When molybdenum oxide dibromide (Immm, orthorhombic) is calculated with DFT-r2SCAN, the magnitude of the largest tight-binding hopping matrix element of the frontier d bands is 0.659 eV, the spread in frontier d-orbital energies εd is 4.12 eV, the energy width W of the d bands nearest the Fermi level is 6.39 eV and the dimensionality of the strong-hopping network is 2.